Calculations on CuAlTeS (space group I2$_1$2$_1$2$_1$) with HSE06 with spin-orbit coupling where it matters, averaged at 300 K, over all directions yield an average effective mass of holes with the HSE06 hybrid functional of 0.56 m_e.
With r²SCAN, we obtain for CaMn$_2$Ga$_2$C (space group P4/mmm) a magnetization M of 0.00 μB per atom.